When LaZrTe3 in C2/m is calculated with DFT (PBEsol), the density of states N(E) averaged over approximately EF ± 0.2 eV is 0.614 states/eV per atom, the Hill-averaged shear modulus GH is 32.06 GPa, the polycrystalline Young's modulus (Hill) is 79.11 GPa, the Poisson's ratio νH in the Hill approximation is 0.234, the isotropic aggregate VP is 3.668 km s⁻¹ and the vt (polycrystal) is 2.162 km s⁻¹.
We ran hybrid DFT (HSE06) on MgZr3Pt2PdAl2 in Amm2 and found that its density of states N(E) averaged over approximately EF ± 0.2 eV is 0.390 states/eV per atom.
When a (001)-oriented surface of Mg5Pt6Al in Immm (6.2 Å film) is calculated with DFT (r2SCAN), the density of states N(E) averaged over approximately EF ± 0.2 eV is 0.376 states/eV per atom.
When a (10-10)-oriented surface of Hf3Rh2NiGa3 in P-62m (18.4 Å film) is calculated with DFT (r2SCAN), the density of states N(E) averaged over approximately EF ± 0.2 eV is 0.519 states/eV per atom.
We ran DFT (r2SCAN) on a (100)-oriented surface of Ti6RuFe in I4/mmm (8.5 Å film) and found that its density of states N(E) averaged over approximately EF ± 0.2 eV is 0.906 states/eV per atom.
When a (110)-oriented surface of BaAu2InSn in P4/nmm (4.9 Å film) is calculated with DFT (PBEsol), the density of states N(E) averaged over approximately EF ± 0.2 eV is 0.693 states/eV per atom.
We ran DFT (PBEsol) on a slab cut parallel to the (110) plane of NbMnCoGa (about 10 Å thick, with Rh for the outermost Co) and found that its density of states N(E) averaged over approximately EF ± 0.2 eV is 0.714 states/eV per atom, its spin polarization near the Fermi level is -30.79 % and its maximum local spin moment is 2.320 μB.
When a (110)-oriented surface of ScPdNiGa in F-43m (4.3 Å film) is calculated with hybrid DFT (HSE06), the density of states N(E) averaged over approximately EF ± 0.2 eV is 0.429 states/eV per atom.
We ran mBEEF on Au3Ag in I4/mmm and found that its density of states N(E) averaged over approximately EF ± 0.2 eV is 0.267 states/eV per atom and its average band velocity magnitude at EF is 12.43 10⁵ m/s.
We ran hybrid DFT (HSE06) on SrCuS2 in Cmcm and found that its density of states N(E) averaged over approximately EF ± 0.2 eV is 0.118 states/eV per atom.
We ran DFT (PBEsol) on the (110) surface of Ce2Si7 in Cmmm (5.7 Å film) (remark: doubtful: the average over energy may be far from the value at the Fermi level itself, and can even change the other way) and found that its density of states N(E) averaged over approximately EF ± 0.2 eV is 1.241 states/eV per atom.
We ran DFT (r2SCAN) on a (100)-oriented surface of UVC2 in Pnma (5.5 Å film) and found that its density of states N(E) averaged over approximately EF ± 0.2 eV is 0.690 states/eV per atom and its spin polarization near the Fermi level is 45.75 %.
When Zr2Ta2Rh in I4/mmm is calculated with hybrid DFT (HSE06), the density of states N(E) averaged over approximately EF ± 0.2 eV is 0.774 states/eV per atom.
When a (100)-oriented surface of Hf2RuGe2 in P4/mbm (9.6 Å film) is calculated with DFT (r2SCAN), the density of states N(E) averaged over approximately EF ± 0.2 eV is 0.624 states/eV per atom.
We ran hybrid DFT (HSE06) on a (10-10)-oriented surface of YHg3 in P63/mmc (11.3 Å film) and found that its density of states N(E) averaged over approximately EF ± 0.2 eV is 0.556 states/eV per atom.
When an isolated sheet of Ti2ZrMoTe8 in P2/m (2 layers) is calculated with rVV10 (remark: not the ground state), the density of states N(E) averaged over approximately EF ± 0.2 eV is 0.524 states/eV per atom and the maximum local spin moment is 1.162 μB.
We ran DFT (PBEsol) on a (11-20)-oriented surface of TaNbInC in P-6m2 (6.3 Å film) and found that its density of states N(E) averaged over approximately EF ± 0.2 eV is 0.590 states/eV per atom.
We ran SOGGA on a (100)-oriented surface of In4SbTe3 in I4/mmm (6.1 Å film) and found that its density of states N(E) averaged over approximately EF ± 0.2 eV is 0.293 states/eV per atom.
We ran DFT (PBEsol) on a (010)-oriented surface of Ba3Ga2Ge2 in Immm (12.4 Å film) and found that its density of states N(E) averaged over approximately EF ± 0.2 eV is 0.636 states/eV per atom.
We ran hybrid DFT (HSE06) on a (110)-oriented surface of Zr4PtCu in P4/mmm (9.3 Å film) and found that its density of states N(E) averaged over approximately EF ± 0.2 eV is 0.706 states/eV per atom.
We ran DFT (r2SCAN) on a (001)-oriented surface of In2AlSb3 in Pmmn (10.5 Å film) and found that its density of states N(E) averaged over approximately EF ± 0.2 eV is 0.347 states/eV per atom.
We ran DFT (r2SCAN) on a slab cut parallel to the (10-11) plane of YSi2 (about 8 Å thick, with Sn for the outermost Si) and found that its density of states N(E) averaged over approximately EF ± 0.2 eV is 0.466 states/eV per atom.
We ran HISS on a (110)-oriented surface of Sc5Bi4Se in I4/mmm (11.7 Å film) and found that its density of states N(E) averaged over approximately EF ± 0.2 eV is 0.215 states/eV per atom.
When the (010) surface of V3Mo2Ru in Cmmm (12.8 Å film) is calculated with hybrid DFT (HSE06), the density of states N(E) averaged over approximately EF ± 0.2 eV is 0.532 states/eV per atom.
When the (001) surface of Rh5Pt2 in I4/mmm (13.4 Å film) is calculated with SOGGA, the density of states N(E) averaged over approximately EF ± 0.2 eV is 1.386 states/eV per atom.
We ran optPBE-vdW on Ca2Mg6Y in P6/mmm (remark: doubtful) and found that its density of states N(E) averaged over approximately EF ± 0.2 eV is 0.861 states/eV per atom.
When a slab cut parallel to the (100) plane of ZrPd2Zn2 (about 11 Å thick (on the ordered crystal's own axes), with Pt for the outermost Pd) is calculated with hybrid DFT (HSE06), the density of states N(E) averaged over approximately EF ± 0.2 eV is 0.557 states/eV per atom.
When a (100)-oriented surface of SrCu2As2 in P4/nmm (8.5 Å film) is calculated with hybrid DFT (HSE06), the density of states N(E) averaged over approximately EF ± 0.2 eV is 0.395 states/eV per atom.
We ran DFT (r2SCAN) on a (10-10)-oriented surface of Mg3Ru2PtSn3 in P-62m (6.5 Å film) (remark: doubtful) and found that its density of states N(E) averaged over approximately EF ± 0.2 eV is 0.599 states/eV per atom.
When the (010) surface of Y6GaTe5 in C2/m (19.2 Å film) is calculated with DFT (r2SCAN), the density of states N(E) averaged over approximately EF ± 0.2 eV is 0.522 states/eV per atom.
We ran DFT (PBEsol) on Mn2GeSe4 in I-42m (remark: not the ground state) and found that its density of states N(E) averaged over approximately EF ± 0.2 eV is 0.220 states/eV per atom, its spin polarization near the Fermi level is 36.67 % and its maximum local spin moment is 4.086 μB.
We ran MGGAC on Ta5Mo4 in I4/mmm and found that its density of states N(E) averaged over approximately EF ± 0.2 eV is 0.677 states/eV per atom.